Simulation summary

We ran HSE06-D3(BJ)//r2SCAN+rVV10 on the reaction O-H* + BH3 → O-BH2* + H2 (first ligand exchange) on α-cristobalite SiO2(101) slab with 4.9 single Si–OH groups per square nanometer of surface (in-plane supercell area of 1.63 nm²) and found that its lowest unoccupied eigenvalue of the final-state slab (E_vac = 0, any gas-phase product removed) is -1.40 eV.

We ran HSE06-D3(BJ)//r2SCAN+rVV10 on the reaction Si-H* + PCl3 → Si-PCl2* + HCl (ligand exchange on a hydrogen-ended surface) on Si(100)-2×1 fully terminated by H–Si–Si–H dimers (in-plane supercell area of 1.18 nm²) (remark: its k-points omit Γ, so the gap may be too wide) and found that its lowest unoccupied eigenvalue of the final-state slab (E_vac = 0, any gas-phase product removed) is -3.69 eV.

When the etch step (*Ge)GeH3 + H2O(g) → *GeH + GeH3(OH)(g) (H2O breaking the last Ge-Ge back bond) on slab of Ge(111) whose top-layer atoms are each capped with one H (simulation cell of 1.25 nm²) is calculated with HSE06-D3(BJ)//r2SCAN+rVV10 (remark: its k-points omit Γ, so the gap may be too wide), the lowest unoccupied orbital energy ε_LUMO of the slab relative to E_vac (post-step, any volatile product removed) is -3.05 eV.

We ran HSE06-D3(BJ)//r2SCAN+rVV10 on the reaction O-H* + ZnMe2 → O-ZnMe* + CH4 (first ligand exchange) on InGaZnO4 (amorphous, OH coverage 6.9 nm⁻²) (in-plane supercell area of 1.16 nm²) (remark: one patch of a glass that a learned potential made) and found that its lowest unoccupied eigenvalue of the final-state slab (E_vac = 0, any gas-phase product removed) is -3.67 eV.